Simulation summary

| Crystal | Case | Theory | Mean bond length from Pb to the ligand's O [Å] | Mean bond length from Pb to the ligand's OH [Å] | Mean bond length from Pb to hydroxide [Å] | Mean bond length from Pb to water [Å] | Number of hydrogen bonds donated to the outer waters | Number of hydrogen bonds accepted from the outer waters |
|---|---|---|---|---|---|---|---|---|
| aqueous [Pb(HO2)(H2O2)(OH)(H2O)] | seesaw, singlet, ligand bound by 1 O and 1 OH, protonated at O ×2 and coordinated O; ligand, in any protonation state: peroxide | B3LYP-D4/C-PCM with 12 explicit outer waters | 2.332 | 2.791 | 2.318 | 2.555 | 3 | 5 |